First-principles data

When a two-dimensional (2D) nanosheet of SeTeTi (using the HfSeTe cell parameters) is calculated with PBEsol, the nearest-neighbor distance averaged over all atoms is 2.636 angstrom, the separation of the outermost nuclei along the surface normal is 3.067 angstrom and the Ti-site bond length averaged over the 6 nearest neighbours is 2.681 angstrom.
When theta-alumina (+3% biaxial strain in (001), no Poisson relaxation) is calculated with PBEsol, the nearest-neighbor distance averaged over all atoms is 1.816 angstrom, the smallest first-neighbour distance of oxygen is 1.776 angstrom and the maximum first-shell bond length around oxygen is 2.055 angstrom.
We ran PBE+D3(BJ) on In2SeTe [Cm, monoclinic] ([100] axis strained by -2.4%, remaining dimensions unchanged) and found that its nearest-neighbor distance averaged over all atoms is 2.715 angstrom, its smallest first-neighbour distance of indium is 2.655 angstrom and its maximum first-shell bond length around indium is 2.833 angstrom.
When Al2PCl [P-6m2] (on the lattice of Ga2PCl) is calculated with rev-vdW-DF2, the nearest-neighbor distance averaged over all atoms is 2.471 angstrom and the Al-site bond length averaged over the 3 nearest neighbours is 2.471 angstrom.
We ran PBE on C4Ta3V [C2/m, monoclinic] (using the Ta3NbC4 cell parameters) and found that its nearest-neighbor distance averaged over all atoms is 2.210 angstrom and its V-site bond length averaged over the 6 nearest neighbours is 2.218 angstrom.
When SnGe2O6 [C2] (+2.4% biaxial strain in the (001) plane, other dimensions held) is calculated with r2SCAN, the nearest-neighbor distance averaged over all atoms is 1.770 angstrom, the smallest first-neighbour distance of oxygen is 1.739 angstrom and the maximum first-shell bond length around oxygen is 1.949 angstrom.
We ran PBEsol on GaInPSb [Pmm2, orthorhombic] (+1.6% biaxial strain in (010), no Poisson relaxation) and found that its nearest-neighbor distance averaged over all atoms is 2.547 angstrom, its smallest first-neighbour distance of antimony is 2.639 angstrom and its maximum first-shell bond length around antimony is 2.791 angstrom.
When cadmium metastannate [R32, rhombohedral] (+3% biaxial strain in (11-20), no Poisson relaxation) is calculated with PBE, the nearest-neighbor distance averaged over all atoms is 2.156 angstrom, the smallest first-neighbour distance of cadmium is 2.246 angstrom and the maximum first-shell bond length around cadmium is 2.262 angstrom.